First-principles data

vdW-DF gives a neutral Ga-on-Sb antisite (site 5 of 6) in InGa4AlSb6 in Pm (24-atom cell, from the pure elements) (remark: doubtful: it includes the strain energy of another functional's geometry) a defect formation enthalpy ΔHf of 0.6 eV.

r2SCAN+SOC gives a neutral La vacancy (5-fold site) in La8As3P3N in R-3m (30-atom cell, from the pure elements) (remark: doubtful: it includes the strain energy of another functional's geometry) a defect formation enthalpy ΔHf of 3.3 eV.

DFT-PBEsol gives V_Sc⁰ in Ga5PdSc3 in P31m, no. 157 (27-atom cell, chemical potentials of the pure elements) a defect formation enthalpy ΔHf of 3.3 eV.

MACE-MPA-0 (machine-learned potential) gives V_Cu⁰ (next to 4 Co, 6 Cu and 2 Pt) in Cu5PtCo2 in Cmmm, no. 65 (32-atom cell, chemical potentials of the pure elements) a defect formation enthalpy ΔHf of 1.2 eV.